crystal & symmetry & system & theory & remark & calculated bandgap energy [eV] & observed \\
\hline
LaRhPF & P4/nmm, tetragonal & - & HSE06 & - & 0.00 & - \\
PbTe$_{2}$ & Pa$\bar{3}$, cubic & (0 0 1)-oriented surface, 3.8 Å thick film & HSEsol & - & 0.00 & - \\
Li$_{6}$AsBi & Amm2, orthorhombic & - & B1WC & - & 0.84 & - \\
K$_{3}$LaF$_{6}$ & C2/m, monoclinic & (0 1 0)-oriented surface, 13.3 Å thick film & r2SCAN & - & 6.13 & - \\
WIr$_{2}$Al$_{8}$ & Immm, orthorhombic & (0 0 1)-oriented surface, 5.5 Å thick film & HSEsol+SOC & - & 0.00 & - \\
Mg$_{6}$RhAg & I4/mmm, tetragonal & (1 0 0)-oriented surface, 9.1 Å thick film & sX-LDA & - & 0.00 & - \\
Zn2WO4 & C2/c & (001) surface, 10.8 Å film & HSE06 & doubtful: this method may have relaxed the cell to another structure than the given one & 2.62 & - \\
Si & C2/m, monoclinic & - & HSE06 & - & 1.16 & Si (cubic, Fd-3m): band gap = 1.11 eV \\
Mg$_{3}$HfTi$_{2}$N$_{6}$ & C2/m, monoclinic & (0 1 0)-oriented surface, 13.8 Å thick film & HSEsol & - & 1.68 & - \\
Mg2Sc6N & Fm-3m & - & HSE06 & - & 0.00 & - \\
K$_{2}$NaCdF$_{6}$ & I4/m, tetragonal & - & HISS & - & 0.00 & - \\
Ni3AsS & Pmc21 & (110) surface, 9.5 Å film & PBEsol & - & 0.00 & - \\
MoGeO$_{2}$ & R$\bar{3}$m, rhombohedral & (11$\bar{2}$0)-oriented surface, 4.2 Å thick film & r2SCAN+rVV10 & - & 0.00 & - \\
RuFeSi & Cmcm, orthorhombic & (1 0 0)-oriented surface, 5.7 Å thick film & HSE06 & - & 0.00 & - \\
La2ZnVO6 & R-3 & - & HSE12 & - & 3.58 & - \\
CsHg$_{2}$GaSe$_{4}$ & I222, orthorhombic & - & HSE06 & - & 2.38 & - \\
NbCoSi & F$\bar{4}$3m, cubic & - & HSE06 & - & 1.63 & - \\
SrNiCu$_{2}$ & R$\bar{3}$m, rhombohedral & (10$\bar{1}$0)-oriented surface, 5.9 Å thick film & HSE06 & - & 0.00 & - \\
KMgSbCl6 & P312 & (11-20) surface, 6.7 Å film & r2SCAN+D3(BJ) & - & 4.00 & - \\
Rb$_{3}$AuSn$_{4}$ & Pmmn, orthorhombic & (1 0 0)-oriented surface, 17.7 Å thick film & HISS & - & 0.58 & - \\
YNi4As2 & P42/mnm & - & HSE06 & - & 0.00 & - \\
La$_{2}$Co$_{3}$Ir & R$\bar{3}$m, rhombohedral & - & HSE06 & - & 0.00 & - \\
HfFeB4 & Cmmm & (010) surface, 9.0 Å film & PBEsol & - & 0.00 & - \\
Li$_{2}$Ba$_{2}$ThS$_{5}$ & C2/m, monoclinic & - & HSEsol & - & 2.63 & - \\